Simulation summary

hexagonal Zn$_{3}$SnO$_{5}$ [No. 194] was studied in r2SCAN+rVV10, where its calculated band gap equals 1.5 eV.

Within HSE06, KBa2Be2(BC4O12)(CO3)2 [I-42d] is found to have a calculated band gap of 6.7 eV.

Within r2SCAN, MgB2O4 [P21/c] is found to have a calculated band gap of 7.0 eV.

Within r2SCAN, cubic ScZnIn [No. 216] is found to have a calculated band gap of 0.0 eV.

Within HSE06, tetragonal Li$_{2}$AgSiO$_{4}$ [No. 84] is found to have a calculated band gap of 2.1 eV.

LaYMgO4 [Pnma] was studied in r2SCAN, where its calculated band gap equals 2.9 eV.

Within r2SCAN+U, monoclinic Li$_{2}$V(PO$_{4}$)F$_{2}$ [No. 11] is found to have a calculated band gap of 1.6 eV.

orthorhombic Li$_{5}$AsO [No. 33] was studied in HSE06, where its calculated band gap equals 2.5 eV.

monoclinic Ba$_{2}$CuCoN$_{2}$ [No. 14] was studied in r2SCAN, where its calculated band gap equals 0.0 eV.

trigonal MgAg$_{4}$Bi$_{2}$ [No. 143] was studied in r2SCAN+rVV10, where its calculated band gap equals 0.0 eV.

tetragonal Li$_{2}$Cu$_{5}$AsCl [No. 129] was studied in r2SCAN, where its calculated band gap equals 0.0 eV.

Cs3LiAg2Bi2 [C2/m] was studied in HSE06, where its calculated band gap equals 1.5 eV.